Relaxed structures from a DFT study of W on Si's site at the threading edge (a-type) dislocation in SiC (P63mc)

They can include metastable forms and reference structures, such as a clean host or a free molecule. Learned potentials proposed many of the starting structures, and made any amorphous part.

The defect in the perfect supercell (C240Si239W, charge +2), relaxed in r2SCAN:
480
Lattice="15.3883 -15.992 0 15.3883 15.992 0 0 0 10.0766" pbc="T T T"
Si 13.833 -13.318 0.006
Si 16.927 -13.26 0.02
Si 12.304 -10.654 0
Si 15.382 -10.637 0.003
Si 18.472 -10.637 0.003
Si 7.695 -7.999 -0.001
Si 10.771 -7.993 -0.001
Si 13.847 -7.986 0
Si 16.927 -7.984 0
Si 20.007 -7.986 0
Si 6.162 -5.339 0
Si 9.237 -5.332 -0.001
Si 12.312 -5.327 -0.001
Si 15.389 -5.325 -0.001
Si 18.466 -5.325 -0.001
Si 21.543 -5.327 -0.001
Si 24.617 -5.333 -0.001
Si 4.635 -2.683 0.003
Si 7.705 -2.671 0
Si 10.777 -2.666 -0.001
Si 13.852 -2.663 -0.001
Si 16.927 -2.663 -0.001
Si 20.003 -2.664 -0.001
Si 23.077 -2.666 -0.001
Si 26.149 -2.671 0
Si 3.135 -0.034 0.019
Si 6.18 -0.007 0.003
Si 9.244 -0.002 0
Si 12.316 0 -0.001
Si 15.39 0 -0.001
Si 21.539 0 -0.001
Si 24.61 -0.002 0
Si 27.674 -0.007 0.003
Si 30.719 -0.034 0.02
Si 4.633 2.674 0.006
Si 7.705 2.667 0
Si 10.778 2.665 -0.001
Si 13.852 2.664 -0.001
Si 16.927 2.664 -0.001
Si 20.003 2.664 -0.001
Si 23.077 2.665 -0.001
Si 26.149 2.667 0
Si 6.162 5.338 0
Si 9.237 5.332 -0.001
Si 12.313 5.329 -0.001
Si 15.389 5.327 -0.001
Si 18.466 5.327 -0.001
Si 21.542 5.329 -0.001
Si 24.617 5.332 -0.001
Si 7.696 7.999 -0.001
Si 10.771 7.993 -0.001
Si 13.848 7.99 -0.001
Si 16.927 7.989 -0.001
Si 20.006 7.991 -0.001
Si 12.304 10.653 0
Si 15.385 10.65 0
Si 18.469 10.65 0
Si 13.831 13.309 0.003
Si 16.927 13.307 0.006
C 13.845 -13.325 1.887
C 16.927 -13.323 1.891
C 12.309 -10.66 1.888
C 15.386 -10.657 1.888
C 18.469 -10.657 1.888
C 7.694 -7.997 1.887
C 10.771 -7.996 1.888
C 13.849 -7.994 1.888
C 16.927 -7.993 1.888
C 20.006 -7.994 1.888
C 6.157 -5.333 1.888
C 9.234 -5.331 1.888
C 12.311 -5.33 1.887
C 15.388 -5.329 1.887
C 18.466 -5.329 1.887
C 21.544 -5.33 1.887
C 24.62 -5.332 1.888
C 4.619 -2.67 1.888
C 7.697 -2.667 1.888
C 10.773 -2.665 1.888
C 13.85 -2.665 1.887
C 16.927 -2.665 1.887
C 20.004 -2.665 1.887
C 23.081 -2.665 1.888
C 26.158 -2.667 1.888
C 3.081 -0.003 1.89
C 6.161 -0.001 1.888
C 9.236 0 1.888
C 12.312 0 1.887
C 15.389 0 1.887
C 18.466 0 1.887
C 21.542 0 1.887
C 24.618 0 1.888
C 27.694 -0.001 1.888
C 4.621 2.667 1.888
C 7.697 2.666 1.888
C 10.774 2.665 1.887
C 13.85 2.665 1.887
C 16.927 2.665 1.887
C 20.004 2.665 1.887
C 23.081 2.665 1.887
C 26.158 2.666 1.888
C 6.157 5.332 1.888
C 9.234 5.33 1.888
C 12.311 5.33 1.887
C 15.389 5.33 1.887
C 18.466 5.33 1.887
C 21.543 5.33 1.887
C 24.62 5.33 1.888
C 7.695 7.996 1.888
C 10.772 7.995 1.888
C 13.849 7.994 1.888
C 16.927 7.994 1.888
C 20.005 7.994 1.887
C 12.309 10.659 1.888
C 15.388 10.658 1.888
C 18.467 10.658 1.888
C 13.847 13.322 1.888
C 16.927 13.321 1.887
C 15.385 15.989 1.89
Si 15.376 -14.209 2.505
Si 13.842 -11.54 2.518
Si 16.927 -11.527 2.512
Si 9.232 -8.884 2.519
Si 12.308 -8.879 2.519
Si 15.386 -8.871 2.519
Si 18.468 -8.872 2.519
Si 21.546 -8.879 2.519
Si 7.698 -6.223 2.519
Si 10.774 -6.218 2.519
Si 13.85 -6.213 2.519
Si 16.927 -6.212 2.519
Si 20.005 -6.213 2.519
Si 23.081 -6.218 2.519
Si 6.166 -3.562 2.519
Si 9.24 -3.556 2.519
Si 12.314 -3.552 2.519
Si 15.389 -3.55 2.519
Si 18.465 -3.55 2.519
Si 21.541 -3.552 2.519
Si 24.615 -3.557 2.519
Si 1.539 -0.903 2.505
Si 4.636 -0.9 2.512
Si 7.707 -0.893 2.519
Si 10.779 -0.89 2.519
Si 13.852 -0.888 2.519
Si 16.927 -0.887 2.519
Si 20.002 -0.888 2.519
Si 23.076 -0.89 2.519
Si 26.147 -0.893 2.519
Si 29.218 -0.9 2.512
Si 3.09 1.783 2.505
Si 6.168 1.778 2.518
Si 9.241 1.776 2.519
Si 12.315 1.776 2.519
Si 15.39 1.776 2.519
Si 18.465 1.776 2.519
Si 21.54 1.776 2.519
Si 24.613 1.776 2.519
Si 27.687 1.778 2.518
Si 7.7 4.445 2.519
Si 10.775 4.442 2.519
Si 13.851 4.44 2.519
Si 16.927 4.44 2.519
Si 20.004 4.44 2.519
Si 23.079 4.442 2.519
Si 26.154 4.445 2.519
Si 4.624 4.451 2.518
Si 9.234 7.108 2.519
Si 12.31 7.105 2.519
Si 15.388 7.103 2.519
Si 18.466 7.103 2.519
Si 21.544 7.105 2.519
Si 10.768 9.769 2.519
Si 13.846 9.766 2.519
Si 16.927 9.765 2.519
Si 20.008 9.766 2.519
Si 12.301 12.43 2.519
Si 15.384 12.426 2.518
Si 18.471 12.426 2.518
C 15.385 -14.214 4.405
C 13.849 -11.548 4.413
C 16.927 -11.539 4.409
C 9.233 -8.885 4.413
C 12.311 -8.883 4.413
C 15.388 -8.881 4.413
C 18.466 -8.881 4.413
C 21.544 -8.884 4.413
C 7.696 -6.22 4.413
C 10.773 -6.219 4.413
C 13.85 -6.218 4.413
C 16.927 -6.218 4.413
C 20.005 -6.218 4.413
C 23.082 -6.219 4.413
C 6.159 -3.556 4.413
C 9.235 -3.555 4.413
C 12.312 -3.554 4.413
C 15.389 -3.553 4.413
C 18.466 -3.553 4.413
C 21.543 -3.554 4.413
C 24.619 -3.555 4.413
C 1.539 -0.893 4.405
C 4.626 -0.894 4.409
C 7.698 -0.89 4.413
C 10.774 -0.889 4.413
C 13.851 -0.888 4.413
C 16.927 -0.888 4.413
C 20.004 -0.889 4.413
C 23.081 -0.889 4.413
C 26.157 -0.89 4.413
C 29.228 -0.894 4.409
C 3.081 1.778 4.405
C 6.157 1.776 4.413
C 9.235 1.776 4.413
C 12.312 1.776 4.413
C 15.389 1.777 4.413
C 18.466 1.777 4.413
C 21.543 1.776 4.413
C 24.62 1.776 4.413
C 27.697 1.776 4.413
C 4.617 4.443 4.413
C 7.695 4.442 4.413
C 10.772 4.442 4.413
C 13.85 4.442 4.413
C 16.927 4.442 4.413
C 20.005 4.442 4.413
C 23.082 4.442 4.413
C 26.159 4.442 4.413
C 9.233 7.107 4.413
C 12.31 7.107 4.413
C 15.388 7.106 4.413
C 18.466 7.106 4.413
C 21.544 7.107 4.413
C 10.77 9.772 4.413
C 13.848 9.771 4.413
C 16.927 9.771 4.413
C 20.006 9.771 4.413
C 12.308 12.436 4.413
C 15.387 12.436 4.413
C 18.467 12.436 4.413
Si 13.834 -13.318 5.03
Si 16.927 -13.313 4.971
Si 12.302 -10.655 5.036
Si 15.379 -10.648 5.032
Si 18.475 -10.648 5.032
Si 7.693 -7.998 5.037
Si 10.769 -7.993 5.037
Si 13.846 -7.989 5.036
Si 16.927 -7.988 5.037
Si 20.009 -7.989 5.036
Si 6.159 -5.338 5.036
Si 9.235 -5.332 5.037
Si 12.311 -5.328 5.037
Si 15.388 -5.326 5.037
Si 18.466 -5.326 5.037
Si 21.544 -5.328 5.037
Si 24.619 -5.332 5.037
Si 4.624 -2.68 5.032
Si 7.701 -2.669 5.037
Si 10.776 -2.666 5.037
Si 13.851 -2.664 5.037
Si 16.927 -2.663 5.037
Si 20.003 -2.664 5.037
Si 23.078 -2.666 5.037
Si 26.153 -2.669 5.037
Si 3.09 -0.008 4.972
Si 6.172 0.001 5.032
Si 9.242 0 5.036
Si 12.315 0 5.037
Si 15.39 0 5.037
Si 18.465 0 5.037
Si 21.539 0 5.037
Si 24.612 0 5.036
Si 27.683 0.001 5.032
Si 30.764 -0.008 4.971
Si 4.632 2.673 5.03
Si 7.705 2.669 5.036
Si 10.778 2.666 5.037
Si 13.852 2.664 5.037
Si 16.927 2.664 5.037
Si 20.002 2.664 5.037
Si 23.077 2.666 5.037
Si 26.149 2.669 5.036
Si 6.164 5.337 5.036
Si 9.239 5.332 5.037
Si 12.313 5.329 5.037
Si 15.389 5.327 5.037
Si 18.465 5.327 5.037
Si 21.541 5.329 5.037
Si 24.616 5.332 5.037
Si 7.697 7.998 5.037
Si 10.773 7.994 5.037
Si 13.849 7.99 5.037
Si 16.927 7.989 5.037
Si 20.005 7.99 5.037
Si 15.387 10.65 5.036
Si 18.468 10.65 5.036
Si 12.307 10.654 5.036
Si 13.843 13.312 5.032
Si 16.927 13.309 5.03
C 13.843 -13.323 6.925
C 16.927 -13.26 6.902
C 12.308 -10.658 6.925
C 15.385 -10.648 6.923
C 18.469 -10.648 6.923
C 7.695 -7.997 6.926
C 10.771 -7.995 6.926
C 13.849 -7.991 6.925
C 16.927 -7.993 6.925
C 20.006 -7.991 6.925
C 6.159 -5.334 6.925
C 9.235 -5.331 6.926
C 12.311 -5.329 6.925
C 15.389 -5.329 6.926
C 18.466 -5.329 6.926
C 21.543 -5.329 6.926
C 24.62 -5.331 6.926
C 4.627 -2.675 6.923
C 7.698 -2.667 6.926
C 10.774 -2.666 6.926
C 13.85 -2.665 6.926
C 16.927 -2.665 6.926
C 20.004 -2.665 6.926
C 23.081 -2.666 6.926
C 26.157 -2.667 6.926
C 3.136 -0.035 6.902
C 6.169 -0.004 6.923
C 9.238 -0.002 6.925
C 12.313 -0.001 6.925
C 15.389 0 6.925
C 18.465 0 6.925
C 21.542 -0.001 6.925
C 24.616 -0.002 6.925
C 27.686 -0.004 6.923
C 30.719 -0.034 6.902
C 4.623 2.669 6.926
C 7.699 2.665 6.925
C 10.774 2.665 6.926
C 13.851 2.665 6.926
C 16.927 2.665 6.926
C 20.004 2.665 6.926
C 23.08 2.665 6.926
C 26.155 2.665 6.925
C 6.158 5.334 6.926
C 9.234 5.331 6.926
C 12.311 5.33 6.926
C 15.389 5.329 6.926
C 18.466 5.329 6.926
C 21.543 5.33 6.926
C 24.62 5.331 6.926
C 7.695 7.997 6.926
C 10.771 7.995 6.926
C 13.849 7.994 6.926
C 16.927 7.993 6.926
C 20.006 7.994 6.926
C 12.307 10.658 6.925
C 15.386 10.657 6.925
C 18.468 10.656 6.925
C 13.84 13.317 6.923
C 16.927 13.318 6.925
Si 12.288 -12.426 7.558
Si 15.339 -12.393 7.57
Si 18.515 -12.393 7.57
Si 10.764 -9.768 7.557
Si 13.836 -9.757 7.558
Si 16.927 -9.757 7.56
Si 20.018 -9.757 7.559
Si 9.232 -7.108 7.557
Si 12.307 -7.102 7.557
Si 15.387 -7.1 7.558
Si 18.468 -7.1 7.558
Si 21.547 -7.102 7.557
Si 4.624 -4.463 7.559
Si 7.699 -4.447 7.558
Si 10.774 -4.442 7.557
Si 13.85 -4.439 7.557
Si 16.927 -4.438 7.557
Si 20.005 -4.439 7.557
Si 23.081 -4.442 7.557
Si 26.155 -4.447 7.558
Si 3.093 -1.843 7.569
Si 6.17 -1.785 7.56
Si 9.241 -1.779 7.558
Si 12.314 -1.776 7.557
Si 15.389 -1.775 7.557
Si 18.465 -1.775 7.557
Si 21.54 -1.776 7.557
Si 24.614 -1.779 7.558
Si 27.685 -1.785 7.56
W 1.539 0.888 7.555
Si 4.681 0.908 7.57
Si 7.716 0.892 7.559
Si 10.78 0.889 7.557
Si 13.853 0.888 7.557
Si 16.927 0.888 7.557
Si 20.002 0.888 7.557
Si 23.074 0.889 7.557
Si 26.139 0.892 7.559
Si 29.174 0.908 7.57
Si 6.178 3.566 7.558
Si 9.243 3.557 7.558
Si 12.315 3.553 7.557
Si 15.39 3.552 7.557
Si 18.465 3.552 7.557
Si 21.539 3.553 7.557
Si 24.611 3.557 7.557
Si 7.702 6.224 7.558
Si 10.776 6.218 7.557
Si 13.851 6.215 7.557
Si 16.927 6.214 7.557
Si 20.004 6.215 7.557
Si 23.079 6.218 7.557
Si 9.234 8.884 7.557
Si 12.309 8.877 7.558
Si 15.388 8.873 7.558
Si 18.467 8.873 7.558
Si 21.545 8.877 7.557
Si 13.843 11.529 7.559
Si 16.927 11.524 7.558
Si 15.374 14.149 7.57
C 12.307 -12.437 9.451
C 15.383 -12.431 9.454
C 18.472 -12.431 9.454
C 10.77 -9.772 9.451
C 13.846 -9.769 9.451
C 16.927 -9.77 9.453
C 20.009 -9.769 9.451
C 9.233 -7.108 9.451
C 12.309 -7.106 9.451
C 15.388 -7.106 9.452
C 18.467 -7.106 9.452
C 21.545 -7.106 9.451
C 4.618 -4.448 9.451
C 7.695 -4.444 9.452
C 10.772 -4.442 9.451
C 13.85 -4.441 9.451
C 16.927 -4.441 9.451
C 20.005 -4.441 9.451
C 23.082 -4.442 9.451
C 26.159 -4.444 9.452
C 3.082 -1.786 9.454
C 6.158 -1.779 9.453
C 9.235 -1.777 9.452
C 12.312 -1.777 9.451
C 15.389 -1.777 9.451
C 18.466 -1.777 9.451
C 21.543 -1.777 9.451
C 24.619 -1.777 9.452
C 27.696 -1.779 9.453
C 1.538 0.888 9.5
C 4.626 0.889 9.454
C 7.7 0.889 9.451
C 10.775 0.889 9.451
C 13.851 0.888 9.451
C 16.927 0.888 9.451
C 20.004 0.888 9.451
C 23.08 0.889 9.451
C 26.154 0.889 9.451
C 29.228 0.889 9.454
C 6.159 3.555 9.451
C 9.235 3.554 9.451
C 12.312 3.553 9.451
C 15.389 3.553 9.451
C 18.466 3.553 9.451
C 21.543 3.553 9.451
C 24.619 3.554 9.451
C 7.696 6.22 9.451
C 10.773 6.218 9.451
C 13.85 6.218 9.451
C 16.927 6.217 9.451
C 20.005 6.218 9.451
C 23.082 6.218 9.451
C 9.233 8.884 9.451
C 12.31 8.882 9.451
C 15.388 8.881 9.451
C 18.466 8.881 9.451
C 21.544 8.882 9.451
C 13.848 11.544 9.451
C 16.927 11.545 9.451
C 15.384 14.206 9.454
Si 18.465 0 10.075

The defect in the perfect supercell (C240Si239W, charge -1, net moment 3 μB), relaxed in r2SCAN:
480
Lattice="15.3883 -15.992 0 15.3883 15.992 0 0 0 10.0766" pbc="T T T"
Si 13.825 -13.299 0.002
Si 12.302 -10.644 0
Si 18.477 -10.644 -0.001
Si 3.086 -0.009 0.006
Si 24.602 -0.001 0
Si 27.664 0.006 0.002
Si 12.302 10.642 -0.001
Si 16.939 13.322 0.006
C 13.842 -13.314 1.893
C 16.926 -13.32 1.891
C 12.307 -10.651 1.889
C 15.388 -10.654 1.887
C 18.468 -10.653 1.888
C 7.695 -7.996 1.887
C 10.771 -7.991 1.887
C 13.849 -7.991 1.887
C 16.927 -7.991 1.887
C 20.006 -7.992 1.887
C 6.159 -5.333 1.886
C 9.234 -5.33 1.887
C 12.311 -5.328 1.887
C 15.389 -5.328 1.887
C 18.466 -5.328 1.887
C 21.542 -5.33 1.887
C 24.618 -5.334 1.887
C 4.619 -2.667 1.883
C 7.698 -2.666 1.886
C 10.774 -2.665 1.887
C 13.851 -2.664 1.887
C 16.927 -2.664 1.887
C 20.003 -2.665 1.887
C 23.079 -2.667 1.887
C 26.154 -2.669 1.887
C 3.09 0.004 1.894
C 6.164 -0.002 1.887
C 9.238 -0.001 1.887
C 12.313 0 1.887
C 15.389 0 1.887
C 18.464 0 1.887
C 21.539 -0.001 1.888
C 24.611 -0.001 1.889
C 27.684 0 1.893
C 4.618 2.668 1.886
C 7.695 2.664 1.887
C 10.773 2.664 1.887
C 13.85 2.665 1.887
C 16.927 2.665 1.887
C 20.004 2.665 1.887
C 23.08 2.665 1.888
C 26.157 2.667 1.888
C 6.156 5.332 1.887
C 9.232 5.328 1.887
C 12.31 5.328 1.887
C 15.388 5.329 1.887
C 18.466 5.329 1.887
C 21.544 5.329 1.887
C 24.62 5.332 1.888
C 7.693 7.995 1.887
C 10.769 7.991 1.887
C 13.848 7.992 1.887
C 16.928 7.993 1.887
C 20.008 7.991 1.887
C 12.304 10.654 1.888
C 15.386 10.657 1.886
C 18.472 10.653 1.887
C 13.843 13.323 1.891
C 16.929 13.314 1.894
C 30.757 0.012 1.998
Si 15.379 -14.208 2.54
Si 13.847 -11.543 2.517
Si 16.928 -11.544 2.516
Si 9.234 -8.884 2.518
Si 12.309 -8.88 2.519
Si 15.389 -8.882 2.518
Si 18.466 -8.881 2.519
Si 21.543 -8.885 2.518
Si 7.695 -6.218 2.517
Si 10.772 -6.217 2.518
Si 13.85 -6.217 2.518
Si 16.927 -6.217 2.518
Si 20.005 -6.218 2.518
Si 23.081 -6.22 2.518
Si 6.155 -3.554 2.515
Si 9.233 -3.553 2.517
Si 12.311 -3.553 2.518
Si 15.388 -3.553 2.518
Si 18.465 -3.553 2.518
Si 21.543 -3.554 2.518
Si 24.62 -3.556 2.518
Si 1.533 -0.885 2.493
Si 4.619 -0.886 2.516
Si 7.697 -0.889 2.516
Si 10.773 -0.888 2.518
Si 13.85 -0.888 2.518
Si 16.927 -0.888 2.518
Si 20.003 -0.888 2.518
Si 23.078 -0.889 2.519
Si 26.153 -0.89 2.517
Si 29.226 -0.884 2.539
Si 3.078 1.774 2.517
Si 6.152 1.774 2.516
Si 9.233 1.775 2.517
Si 12.311 1.776 2.518
Si 15.388 1.777 2.518
Si 18.466 1.777 2.518
Si 21.543 1.776 2.518
Si 24.621 1.776 2.518
Si 27.699 1.776 2.52
Si 4.616 4.442 2.516
Si 7.693 4.44 2.518
Si 10.771 4.441 2.517
Si 13.849 4.442 2.518
Si 16.927 4.442 2.518
Si 20.006 4.442 2.518
Si 23.084 4.441 2.518
Si 26.161 4.443 2.518
Si 9.231 7.105 2.518
Si 12.31 7.106 2.518
Si 15.389 7.108 2.518
Si 18.467 7.107 2.518
Si 21.545 7.106 2.518
Si 10.769 9.77 2.518
Si 13.849 9.772 2.516
Si 16.928 9.775 2.516
Si 20.007 9.771 2.517
Si 12.307 12.434 2.516
Si 15.39 12.437 2.517
Si 18.465 12.434 2.516
C 15.389 -14.203 4.438
C 13.848 -11.54 4.412
C 16.928 -11.539 4.409
C 9.235 -8.884 4.413
C 12.31 -8.879 4.413
C 15.388 -8.879 4.413
C 18.467 -8.879 4.413
C 21.542 -8.884 4.413
C 7.697 -6.221 4.412
C 10.773 -6.217 4.412
C 13.85 -6.216 4.412
C 16.927 -6.216 4.412
C 20.004 -6.217 4.413
C 23.08 -6.221 4.413
C 6.161 -3.557 4.41
C 9.236 -3.554 4.412
C 12.312 -3.552 4.412
C 15.389 -3.552 4.413
C 18.465 -3.552 4.413
C 21.541 -3.554 4.413
C 24.616 -3.557 4.413
C 1.549 -0.895 4.42
C 4.626 -0.894 4.409
C 7.7 -0.89 4.412
C 10.775 -0.889 4.412
C 13.851 -0.888 4.412
C 16.927 -0.888 4.413
C 20.002 -0.889 4.413
C 23.077 -0.89 4.413
C 26.151 -0.893 4.412
C 29.227 -0.896 4.438
C 3.078 1.778 4.413
C 6.156 1.776 4.412
C 9.234 1.776 4.412
C 12.311 1.777 4.412
C 15.389 1.777 4.413
C 18.465 1.777 4.413
C 21.543 1.776 4.413
C 24.62 1.776 4.414
C 27.699 1.776 4.416
C 4.616 4.443 4.412
C 7.693 4.441 4.412
C 10.771 4.441 4.412
C 13.849 4.441 4.413
C 16.927 4.442 4.413
C 20.005 4.441 4.413
C 23.084 4.441 4.413
C 26.161 4.443 4.414
C 9.23 7.105 4.413
C 12.309 7.105 4.413
C 15.388 7.106 4.413
C 18.467 7.106 4.413
C 21.546 7.105 4.413
C 10.767 9.768 4.413
C 13.848 9.77 4.412
C 16.928 9.771 4.412
C 20.009 9.768 4.412
C 12.302 12.431 4.409
C 15.387 12.436 4.413
C 18.475 12.431 4.409
Si 13.849 -13.319 5.041
Si 16.93 -13.316 5.036
Si 12.311 -10.658 5.037
Si 15.389 -10.657 5.037
Si 18.466 -10.658 5.035
Si 7.696 -7.997 5.036
Si 10.772 -7.994 5.037
Si 13.85 -7.993 5.037
Si 16.927 -7.993 5.037
Si 20.005 -7.994 5.036
Si 6.158 -5.332 5.035
Si 9.234 -5.33 5.036
Si 12.311 -5.329 5.036
Si 15.389 -5.329 5.036
Si 18.466 -5.329 5.036
Si 21.543 -5.331 5.037
Si 24.619 -5.333 5.037
Si 4.621 -2.668 5.034
Si 7.696 -2.666 5.035
Si 10.773 -2.665 5.036
Si 13.85 -2.664 5.036
Si 16.927 -2.664 5.036
Si 20.004 -2.665 5.037
Si 23.08 -2.667 5.037
Si 26.157 -2.668 5.037
Si 0.006 -0.004 5.049
Si 3.083 -0.007 5.03
Si 6.157 -0.003 5.035
Si 9.234 -0.001 5.036
Si 12.311 0 5.036
Si 15.388 0 5.036
Si 18.465 0 5.037
Si 21.542 -0.001 5.037
Si 24.619 -0.002 5.037
Si 27.692 -0.005 5.04
Si 4.614 2.663 5.037
Si 7.692 2.663 5.036
Si 10.771 2.664 5.036
Si 13.849 2.665 5.036
Si 16.927 2.666 5.036
Si 20.005 2.665 5.037
Si 23.084 2.664 5.037
Si 26.163 2.664 5.039
Si 6.153 5.329 5.036
Si 9.231 5.328 5.036
Si 12.31 5.33 5.036
Si 15.388 5.331 5.036
Si 18.467 5.331 5.036
Si 21.546 5.329 5.037
Si 24.623 5.33 5.037
Si 7.692 7.994 5.036
Si 10.769 7.993 5.036
Si 13.849 7.996 5.036
Si 16.928 7.997 5.036
Si 20.007 7.995 5.036
Si 12.307 10.658 5.035
Si 15.389 10.663 5.037
Si 18.47 10.66 5.035
Si 13.842 13.318 5.035
Si 16.936 13.324 5.03
C 13.845 -13.311 6.921
C 16.933 -13.306 6.914
C 12.308 -10.654 6.925
C 15.389 -10.655 6.925
C 18.469 -10.653 6.923
C 7.696 -7.997 6.925
C 10.771 -7.992 6.925
C 13.849 -7.992 6.925
C 16.928 -7.992 6.925
C 20.006 -7.992 6.925
C 6.159 -5.333 6.924
C 9.235 -5.33 6.925
C 12.311 -5.329 6.925
C 15.389 -5.328 6.925
C 18.466 -5.328 6.925
C 21.543 -5.33 6.925
C 24.618 -5.334 6.925
C 4.623 -2.67 6.921
C 7.698 -2.667 6.924
C 10.774 -2.665 6.925
C 13.85 -2.664 6.925
C 16.927 -2.664 6.925
C 20.003 -2.665 6.925
C 23.079 -2.666 6.925
C 26.155 -2.669 6.925
C 3.096 -0.005 6.911
C 6.163 -0.002 6.923
C 9.238 -0.001 6.924
C 12.313 0 6.925
C 15.389 0 6.925
C 18.464 0 6.925
C 21.539 -0.001 6.925
C 24.614 -0.001 6.925
C 27.683 -0.005 6.92
C 4.619 2.666 6.928
C 7.696 2.664 6.925
C 10.773 2.664 6.925
C 13.85 2.665 6.925
C 16.927 2.665 6.925
C 20.004 2.665 6.925
C 23.081 2.665 6.926
C 26.158 2.666 6.928
C 6.156 5.331 6.925
C 9.232 5.328 6.925
C 12.31 5.329 6.925
C 15.389 5.329 6.925
C 18.466 5.329 6.925
C 21.544 5.329 6.925
C 24.621 5.332 6.926
C 7.693 7.995 6.925
C 10.769 7.991 6.925
C 13.849 7.993 6.925
C 16.928 7.993 6.925
C 20.008 7.992 6.925
C 12.305 10.653 6.923
C 15.389 10.657 6.928
C 18.471 10.654 6.923
C 13.835 13.31 6.913
C 16.94 13.312 6.911
C 0.001 -0.001 6.971
Si 1.58 0.911 7.538
Si 15.389 14.167 7.538
Si 12.308 -12.431 7.562
Si 15.389 -12.437 7.556
Si 18.471 -12.43 7.559
Si 10.771 -9.769 7.557
Si 13.849 -9.77 7.557
Si 16.928 -9.77 7.557
Si 20.007 -9.769 7.556
Si 9.233 -7.106 7.556
Si 12.311 -7.106 7.556
Si 15.388 -7.106 7.556
Si 18.466 -7.106 7.556
Si 21.544 -7.106 7.556
Si 4.618 -4.444 7.556
Si 7.695 -4.442 7.556
Si 10.772 -4.441 7.556
Si 13.85 -4.441 7.556
Si 16.927 -4.441 7.556
Si 20.005 -4.442 7.556
Si 23.082 -4.442 7.557
Si 26.158 -4.445 7.557
Si 3.08 -1.779 7.552
Si 6.157 -1.778 7.556
Si 9.234 -1.777 7.556
Si 12.311 -1.777 7.556
Si 15.388 -1.776 7.556
Si 18.465 -1.777 7.556
Si 21.542 -1.777 7.557
Si 24.619 -1.778 7.557
Si 27.698 -1.779 7.556
Si 4.625 0.885 7.565
Si 7.698 0.886 7.557
Si 10.774 0.887 7.556
Si 13.85 0.888 7.556
Si 16.927 0.889 7.556
Si 20.003 0.888 7.557
Si 23.078 0.887 7.557
Si 26.152 0.887 7.562
Si 29.205 0.907 7.557
Si 6.156 3.552 7.558
Si 9.232 3.552 7.556
Si 12.31 3.553 7.556
Si 15.388 3.553 7.556
Si 18.466 3.553 7.556
Si 21.544 3.553 7.557
Si 24.621 3.554 7.558
Si 7.694 6.218 7.557
Si 10.77 6.216 7.556
Si 13.849 6.218 7.556
Si 16.928 6.218 7.556
Si 20.006 6.217 7.557
Si 23.083 6.219 7.557
Si 9.232 8.882 7.556
Si 12.308 8.879 7.556
Si 15.389 8.883 7.558
Si 18.469 8.881 7.557
Si 21.545 8.883 7.556
Si 13.844 11.54 7.559
Si 16.934 11.543 7.565
C 4.622 -4.45 9.45
C 3.092 -1.786 9.44
C 6.164 -1.779 9.45
C 1.705 0.991 9.388
C 29.084 0.976 9.409
C 15.382 14.021 9.387
C 12.29 -12.403 9.454
C 15.386 -12.429 9.452
C 18.489 -12.403 9.452
C 10.763 -9.759 9.451
C 13.848 -9.764 9.451
C 16.93 -9.765 9.452
C 20.014 -9.759 9.451
C 9.231 -7.103 9.451
C 12.31 -7.103 9.451
C 15.389 -7.103 9.451
C 18.467 -7.103 9.451
C 21.546 -7.103 9.451
C 7.697 -4.443 9.45
C 10.773 -4.441 9.451
C 13.85 -4.44 9.451
C 16.927 -4.44 9.451
C 20.004 -4.441 9.451
C 23.08 -4.443 9.451
C 26.155 -4.449 9.451
C 9.238 -1.778 9.45
C 12.313 -1.777 9.451
C 15.389 -1.776 9.451
C 18.465 -1.776 9.451
C 21.54 -1.777 9.451
C 24.614 -1.779 9.451
C 27.69 -1.78 9.451
C 4.653 0.884 9.456
C 7.711 0.888 9.45
C 10.779 0.888 9.451
C 13.852 0.888 9.451
C 16.926 0.888 9.451
C 19.999 0.888 9.451
C 23.066 0.888 9.451
C 26.119 0.889 9.454
C 6.163 3.557 9.451
C 9.236 3.552 9.451
C 12.312 3.551 9.451
C 15.389 3.552 9.451
C 18.465 3.552 9.451
C 21.541 3.552 9.451
C 24.614 3.557 9.452
C 7.696 6.219 9.451
C 10.77 6.213 9.451
C 13.849 6.214 9.451
C 16.928 6.214 9.451
C 20.007 6.213 9.451
C 23.081 6.22 9.451
C 9.232 8.881 9.451
C 12.303 8.868 9.45
C 15.389 8.875 9.451
C 18.474 8.869 9.45
C 21.546 8.881 9.45
C 13.83 11.511 9.452
C 16.948 11.519 9.456
W 0.035 -0.019 10.006
Si 16.952 -13.289 10.074
Si 15.388 -10.657 10.075
Si 7.694 -7.996 10.075
Si 10.768 -7.989 10.075
Si 13.849 -7.992 10.075
Si 16.928 -7.992 10.075
Si 20.009 -7.99 10.075
Si 6.156 -5.333 10.074
Si 9.232 -5.328 10.074
Si 12.31 -5.329 10.075
Si 15.389 -5.329 10.075
Si 18.466 -5.329 10.075
Si 21.544 -5.329 10.075
Si 24.619 -5.333 10.075
Si 4.62 -2.668 10.069
Si 7.696 -2.665 10.074
Si 10.773 -2.665 10.074
Si 13.85 -2.665 10.075
Si 16.927 -2.665 10.075
Si 20.004 -2.665 10.075
Si 23.08 -2.666 10.075
Si 26.157 -2.667 10.074
Si 6.171 -0.001 10.075
Si 9.24 -0.001 10.075
Si 12.313 0 10.075
Si 15.388 0 10.075
Si 18.463 0 10.075
Si 21.536 0 10.075
Si 4.623 2.662 10.073
Si 7.697 2.663 10.074
Si 10.773 2.664 10.074
Si 13.85 2.665 10.075
Si 16.927 2.665 10.075
Si 20.003 2.665 10.075
Si 23.079 2.665 10.075
Si 26.154 2.668 10.075
Si 6.157 5.331 10.074
Si 9.233 5.327 10.075
Si 12.31 5.328 10.075
Si 15.389 5.329 10.075
Si 18.466 5.329 10.075
Si 21.544 5.328 10.075
Si 24.619 5.333 10.075
Si 7.694 7.995 10.075
Si 10.768 7.988 10.075
Si 13.849 7.992 10.074
Si 16.929 7.993 10.074
Si 20.008 7.99 10.075
Si 18.474 10.646 10.075
Si 15.394 10.656 10.073
Si 13.829 13.287 10.074
